DFT results

formula; system; functional; remark; electron injection barrier shift (positive = EWF increase) [eV]
interstitial H in a stack of monoclinic HfO2(001) sandwiched between TiN(111) electrodes; 0.9 Å from the outermost electrode layer at interface 1, areal density 6.3×10¹³ cm⁻²; LAK; "one site in one model; only its sign was checked against measurements"; -0.01